Calculated properties

When YInTeO6 in P-31c is calculated with r²SCAN, the static ε_r is 12.2.
We ran r²SCAN on TaPt2 in Cmcm (at 300 K) and found that its third- to second-order force ratio F_3/F_2 in percent at classical thermal displacements is 17, its percentage contribution of four-phonon processes to the scattering of heat-carrying phonons is 10 and its coherence contribution to lattice thermal conductivity in percent is 6.
When o-SiP is calculated with r²SCAN+rVV10 and r²SCAN, the maximum thickness-shear electromechanical coupling coefficient k² is 0.0 %, the maximum e_31,f is 0.02 C/m2 and the maximum thin-film energy harvesting figure of merit is 0 GPa.
We ran r²SCAN+rVV10 and PBEsol+U on CsMnSb in P4/nmm, no. 129 and found that its static ε_r is 11.6.